Calculated properties

We ran r2SCAN on neutral antisite Ni on the Ti sublattice in GaNi2Ti (P4/mmm) (32-atom cell) and found that its average nearest-neighbor outward relaxation at the defect site is -0.003 Å and its displacement d_max of the most displaced host atom is 0.131 Å.